Compound  Space group  System  Method  Remark  CQ(⁸⁷Sr) [MHz]  EFG asymmetry parameter η  N↑ − N↓ in the atom's Voronoi cell [electrons]  s-orbital spin population in the atom's PAW sphere [electrons]  Local p-channel spin population (PAW-sphere projection) [electrons]  Nd↑ − Nd↓ in the atom's PAW sphere [electrons]
polar orthorhombic HfO₂  Pca2₁, No. 29  Sr-Sr pair (SrHf–SrHf), charge -1, spin 1/2, about C1 symmetry, nucleus: Sr with 8 O at 2.33 to 2.96 Å, part of the defect, 2.33 Å from the atom with the most spin  HSE06 hybrid DFT  the electron may be partly the host's own  -84.2  0.60  0.023  0.007  0.013  0.015